First-principles data

At the r²SCAN level, Cs2SiS3 [C2/m] shows a density ρ of 3.20 g/cc, a formation energy with respect to competing phases of -45 meV per atom and a cohesive energy of 3.81 eV atom⁻¹. According to r²SCAN+rVV10, the Na4Ge2Te5 (101) surface [P-1, #2] has an E_surf of 0.3 J/m2. According to r²SCAN, In4Mg7 [C2/m, #12] has a formation energy of -0.1 eV atom⁻¹. At the r²SCAN+rVV10 level, SnCdAg2Te3S [Cm, #8] shows a magnetic moment of 0.0 Bohr magnetons per atom. According to r²SCAN, the Mn3Ta (100) surface [Fm-3m, #225] has an E_surf of 2.0 J/m2. At the rev-vdW-DF2 level, WS5 [Cmcm, #63] shows an interlayer sliding barrier of 4.02 meV/Å^2 and an interlayer sliding barrier (at the harder gap if there are two) of 4.02 meV/Å^2. According to r²SCAN, BaCu2GeSe4 [P3121] has a density ρ of 5.41 g/cc, a formation energy with respect to competing phases of 6 meV per atom and a cohesive energy of 3.83 eV atom⁻¹. Experimentally, BaCu2GeSe4 (trigonal, P31) has a density of 5.462 g/cm³ (single crystal, from X-ray cell). At the r²SCAN level, AuPtBa [P-6m2, #187] shows a shear modulus of 20 GPa and an elastic modulus (E) of 55 GPa. At the r²SCAN level, the (31-1) surface of Hf2CuGe2 [C2/m] shows a WF of 4.3 eV. At the HSE06 level, TiP2S6 [Fdd2] shows a theoretical Eg^dir of 2.36 eV. According to r²SCAN+U with independent particles and HSE06's gap, at 589 nm, MoYO3 [Pnma, #62] (gap: HSE06, wavelength: 589, thickness: 500) has a refractive index at 589 nm (for photon energies below the direct gap) of 2.35 and a birefringence at 589 nm (if below the direct band gap) of 0.105. At the r²SCAN+rVV10 level, HgZn2Se3 [Cc] shows a magnetic moment of 0.0 Bohr magnetons per atom. At the r²SCAN level, alpha-Ta2C [P-3m1, #164] shows a shear modulus of 149 GPa and an elastic modulus (E) of 377 GPa. According to r²SCAN, the Cd3Rh2Mg3 (01-12) surface [R3m, #160] has an E_surf of 1.0 J/m2. At the r²SCAN+rVV10 level, Fe7Ge3 [C2/m, #12] shows a density ρ of 8.16 g/cc, a formation energy with respect to competing phases of 58 meV per atom, a cohesive energy of 4.69 eV atom⁻¹ and a DOS at EF of 0.52 per eV per atom. According to r²SCAN+rVV10, VTeS [R3m, #160] has a formation energy of -0.7 eV atom⁻¹.